Computed values

| compound | symmetry | case | functional | remark | result |
|---|---|---|---|---|---|
| gaseous Cu(hfac)2 | - | name: bis(hexafluoroacetylacetonato)copper | G0W0@ωB97X-D3(BJ)//ωB97X-D3(BJ) | not checked against measurements | binding energy of occupied level 43 (counted from the highest, with levels of like energy grouped) 19.6 eV; binding energy of occupied level 44 (counted from the highest, with levels of like energy grouped) 20.7 eV; binding energy of occupied level 45 (counted from the highest, with levels of like energy grouped) 21.4 eV; binding energy of occupied level 46 (counted from the highest, with levels of like energy grouped) 22.4 eV; binding energy of occupied level 47 (counted from the highest, with levels of like energy grouped) 24.1 eV; binding energy of occupied level 48 (counted from the highest, with levels of like energy grouped) 25.0 eV |
| clean α-Al2O3(1-102) surface | - | etch step *AlF2 + HF(g) → *AlF2-F + H (on 1 O), where F is shared with Al (HF splitting its H-F bond; once the site has reacted with 2 HF), 1.22 nm² surface cell | r2SCAN+rVV10 | - | highest occupied level of the slab (before the step, relative to vacuum) -6.67 eV; lowest unoccupied level of the slab (before the step, relative to vacuum) -2.00 eV; change in the cell's outward dipole (with the products adsorbed, from the surface before the step) -0.22 e Å |
| CuAl2 | I4/mcm | random distribution of Mg on the Al sublattice, 11.9 defects per 100 lattice sites, i.e. 18% of the Al sublattice | PBEsol | - | shortest distance from Mg to the nearest Mg 2.87 Å; shortest distance from Mg to the nearest Cu 2.57 Å; shortest distance from Mg to the nearest Al 2.81 Å; shortest distance from Cu to the nearest Cu 2.37 Å; shortest distance from Cu to the nearest Al 2.47 Å; shortest distance from Al to the nearest Al 2.67 Å |
| (101)-oriented α-cristobalite SiO2 with a single-silanol surface concentration of 4.9 × 10¹⁴ cm⁻² | - | N atom (in C8H24N4O3Ta; bonded to 2 C and Ta; accepting an H bond from O; N-C 1.43 to 1.47 Å, N-Ta 2.17 Å; one of 3 alike) of the adsorbed product of the step O-Ta(NMe2)4* + O3 → O-Ta(NMe2)3(NMeCH2-OOOH)* (earlier: Ta(NMe2)5 binds at O-H and loses NMe2 as HNMe2), surface coverage 0.61 nm⁻² | r2SCAN ΔSCF on r2SCAN+rVV10 geometries | not checked against measurements; the product may have lower forms | core-level N 1s binding-energy shift (relative to N bonded to 2 C and Ta in gaseous Ta(NMe2)5, a mean over 5 such atoms) 0.56 eV; initial-state part of the N 1s shift (relative to N bonded to 2 C and Ta in gaseous Ta(NMe2)5, a mean over 5 such atoms) 1.11 eV; final-state (screening) part of the N 1s shift (relative to N bonded to 2 C and Ta in gaseous Ta(NMe2)5, a mean over 5 such atoms) -0.55 eV |
| (010)-oriented NiSi (Pnma axes, b shortest) with 7.1 sulfur atoms per square nanometer adsorbed on its previously bare surface | - | removal of one surface atom as Ni(g), 1.13 nm² surface cell | RPBE//r2SCAN+rVV10 | not checked against measurements; a rebuilt layer, which a real surface needn't reach; an upper bound; the starting surface has a lower form | removal energy (at the easiest site found, with any ligands taken from the surface) 5.26 eV |
| amorphous In-Ga-Zn oxide (In:Ga:Zn = 3:2:1) | - | 12 non-hydroxyl O atoms (those within 4 Å of the defect) at interstitial H (charge +1; as a hydroxyl; nearest metals Ga at 2.5 Å, In at 2.6 Å, Ga at 2.6 Å, In at 2.7 Å and In at 2.8 Å) | r2SCAN | not checked against measurements; a learned potential made the glass; without the cell's charged background, about 0.2 eV higher per unit of positive charge | mean initial-state O 1s binding-energy shift (relative to the same atoms without the defect) 0.03 eV |
| Mo2N | I41/amd | In migration by the interstitial mechanism | r2SCAN | - | Bader charge of In (at the transition state) 0.12 e; magnetic moment of In (at the transition state) 0 μB; relaxation volume (at the transition state) 27.6 Å³; shortest In-Mo distance (at the transition state) 2.39 Å; shortest In-N distance (at the transition state) 2.47 Å |
| Si at the [1-10] Σ19 (331) symmetric tilt GB in fcc Al | - | substitutional at Al site, 2.88 solute atoms/nm² | r2SCAN | - | shortest Si-Al distance 2.51 Å; expansion normal to the boundary, relative to the clean one -0.11 Å |
| F-43m GaAs host with hafnium incorporated at 3.12% of the gallium lattice positions (6.9×10²⁰ cm⁻³) | - | regularly spaced neutral dopants, constrained to the pristine r2SCAN cell, no SO coupling | TASK on r2SCAN geometries | not checked against measurements | mean energy of the minority-spin Hf d level in the conduction band (above the valence band edge) 2.56 eV; bottom of the minority-spin Hf d level in the conduction band (above the valence band edge) 2.32 eV; top of the minority-spin Hf d level in the conduction band (above the valence band edge) 2.76 eV; filling of the minority-spin Hf d level in the conduction band 0.0 %; share on Hf of the minority-spin Hf d level in the conduction band 37 % |
| Si diffusion along the coincidence interface of Cu(111) with bcc Ta(110) | - | CSL-type match of 14:10 surface cells, in-plane rotation 10.2°, Ta strain 3.1% and -2.7% | PBEsol | the same calculation in r2SCAN missed its lab check; an idealized interface | migration barrier of the Si interstitial or interstitialcy (along [-101]) 0.83 eV; migration barrier of the Si interstitial or interstitialcy (along [1-21]) 0.83 eV |
| cubic diamond (C) | - | S_C–O_C center, charge +1, spin 1/2, about Cs symmetry, nucleus: S with 3 C at 1.68 to 1.72 Å, part of the defect, 2.71 Å from the atom with the most spin | r2SCAN on HSE06 geometries | the isotropic part lacks core polarization | isotropic ³³S hyperfine coupling a 28.2 MHz; axial ³³S hyperfine coupling b (A∥ = a + 2b) 2.19 MHz |
| amorphous oxide of In and Zn in the atomic ratio 1:3 | - | O atom (bonded to 3 In and 1 Zn; 3.78 Å from the defect) at interstitial H (charge -1; as H on metal; nearest metals Zn at 1.6 Å, Zn at 1.7 Å, Zn at 2.7 Å, In at 2.9 Å and Zn at 3.2 Å) | r2SCAN | such values missed their lab check; a learned potential made the glass; usually not the lowest form at this charge; includes a lasting rearrangement of the glass | quadrupole coupling C_Q of ¹⁷O 2.23 MHz; field-gradient asymmetry η 0.78 |
| freestanding (001)-oriented Hf0.5Zr0.5O2 thin film 6 cation layers thick, cut from the ferroelectric orthorhombic Pca2_1 phase | - | polar c axis, alternating Hf and Zr planes, 1×2 supercell, 2 OH⁻ adsorbed on the positive surface and 2 H⁺ on the negative surface per 53 Å² cell | r2SCAN+rVV10 | not checked against measurements; rough, as the bare film leaves this phase | energy change from the bare film (per pair of charges put on the faces, taking up H2O, negative if favorable) -1.301 eV |
| isolated aluminum adatom on the (110) surface of molybdenum subjected to 3% tensile biaxial strain | - | - | transition-state theory on PBEsol with r2SCAN+rVV10's prefactor | not checked against measurements | rate per path of hopping in the easiest direction (25 °C) 53000 s⁻¹; rate per path of hopping in the easiest direction (100 °C) 2e+06 s⁻¹; rate per path of hopping in the easiest direction (250 °C) 1.3e+08 s⁻¹; rate per path of hopping in the easiest direction (400 °C) 1.3e+09 s⁻¹ |
| clean C54-TiSi2(001) slab | - | C atom (bonded to 3 H and C, and to Ti of the surface; one of 2 alike) of intact adsorbed Ti(OiPr)4, surface coverage 0.64 nm⁻² | r2SCAN+rVV10 | the thin slab distorts; the surface is metastable, as it has a lower form | shortest bond length C-H 1.09 Å; longest bond length C-H 1.11 Å; bond length C-C 1.54 Å; bond length C-Ti (to the surface) 2.73 Å; height above the adsorbate-free surface's top heavy atom 2.7 Å |
| Ge–Ge bond scission by NH2O⁻ in water for the germanium model cluster Ge(GeH3)2(OH)–GeH3 | - | associative attack at 1 molar etchant, with 3 more water molecules included explicitly | PBE0-D3(BJ)/SMD//B3LYP-D4 | this method missed its lab check; the change with temperature is unreliable; ωB97M-V's barriers for Ge and SiGe are far above those from measured etch rates | log10 of the Eyring rate per bond in s⁻¹ (80 °C, 1 mol/L of etchant) -0.6 |
| ZrN | Fm-3m | suspended (100)-oriented film, 2.29 nm in thickness,, 10 atomic layers thick, [011] transport at 300 K, states projected onto atom-centered spheres | r2SCAN | - | share of the ballistic conductance (layer 1 from the top, Zr/N) 9.3 %; share of the ballistic conductance (layer 2 from the top, Zr/N) 11.0 %; share of the ballistic conductance (layer 3 from the top, Zr/N) 9.7 %; share of the ballistic conductance (layer 4 from the top, Zr/N) 10.2 %; share of the ballistic conductance (layer 5 from the top, Zr/N) 9.8 % |
| gaseous HfCl3(OAc) | - | name: (acetato)trichlorohafnium | G0W0@ωB97X-D3(BJ)//ωB97X-D3(BJ) | not checked against measurements | binding energy of occupied level 13 (counted from the highest, with levels of like energy grouped) 17.3 eV; binding energy of occupied level 14 (counted from the highest, with levels of like energy grouped) 17.5 eV; binding energy of occupied level 15 (counted from the highest, with levels of like energy grouped) 17.8 eV; binding energy of occupied level 16 (counted from the highest, with levels of like energy grouped) 19.6 eV; binding energy of occupied level 17 (counted from the highest, with levels of like energy grouped) 24.4 eV; binding energy of occupied level 18 (counted from the highest, with levels of like energy grouped) 24.6 eV |
| H3PO4-assisted hydrolysis of the Si–O bond in Si(OH)3-OZr(OH)3 (zirconium silicate cluster model) in aqueous solution | - | associative attack at 1 molar etchant, with 3 more water molecules included explicitly | ωB97M-V/SMD//B3LYP-D4 | this method missed its lab check; the metal has fewer neighbors than in many solids, so may react far more easily than its film; the metal may hold too few waters; forms with a further bridge, which can be much lower, were left out | continuum solvation part of the Gibbs energy barrier at 25 °C -14.9 kJ/mol; zero-point part of the Gibbs energy barrier at 25 °C 0.2 kJ/mol; thermal enthalpy part of the Gibbs energy barrier at 25 °C -3.3 kJ/mol; entropic (-TΔS) part of the Gibbs energy barrier at 25 °C 7.0 kJ/mol |
| rutile SnO2 | P42/mnm | vanadium-for-Sn substitution, N↑ − N↓ equivalent to 0 μB at q = +1 and 1 μB at q = 0 | DD-r2SCAN | - | mass-weighted displacement ΔQ between the charge states (+1/0) 2.81 amu^½ Å; largest displacement of an atom between the charge states (+1/0) 0.15 Å |
| amorphous oxide of In and Ga in the atomic ratio 1:2 | - | O atom (bonded to 1 In and 2 Ga; 2.76 Å from the defect) at interstitial H (charge -1; as H on metal; nearest metals Ga at 1.5 Å, Ga at 1.9 Å, Ga at 2.8 Å, In at 3.0 Å and Ga at 3.1 Å) | HSE06 on r2SCAN geometries | such values missed their lab check; a learned potential made the glass; usually not the lowest form at this charge | quadrupole coupling C_Q of ¹⁷O 5.36 MHz |
| In_Hf near the a-HfO2/a-InGa3Zn2O8 interface | - | z = 5.7 Å into a-HfO2 (z = 0 at interface 2), bonding neighbors: 7 O | r2SCAN | one site in one model; shallow levels aren't counted; includes a wider rearrangement of the stack | stable charge with the Fermi level at the VBM of amorphous InGa3Zn2O8 1 e; stable charge with the Fermi level at the CBM of amorphous InGa3Zn2O8 -1 e |
| amorphous indium gallium zinc oxide with an atomic ratio of In:Ga:Zn = 3:1:2 | - | In atom (bonded to 6 O; 3.12 Å from the defect) at an O vacancy with one H 3.6 Å away (charge -1; as H on metal; the missing O was bonded to 3 In and 1 Ga; the metals nearest to the vacant site are Zn at 1.5 Å, Ga at 1.6 Å, In at 2.5 Å, Zn at 2.8 Å and Zn at 3.5 Å) | HSE06 on r2SCAN geometries | such values missed their lab check, which had only other elements; a learned potential made the glass; it may ionize in a larger cell; metals trap two of the electrons, and in HSE06 such forms are almost never as stable as charge +1 | quadrupole coupling C_Q of ¹¹⁵In 134 MHz |
| wurtzite GaN | P63mc | Os_Ga defect, charge +2, spin 1/2, about Cs symmetry, nucleus: Os with 4 N at 1.88 to 1.96 Å, part of the defect and with the most spin | HSE06 | transition-metal guests' couplings missed their lab check; much of the isotropic part may be the PAW potential's error; the PAW potential made test molecules' isotropic parts too large; the orbital term is left out, and may be large; the isotropic part lacks core polarization; in a test radical the isotropic part was over 25% off the all-electron value | isotropic ¹⁸⁹Os hyperfine coupling a -227 MHz |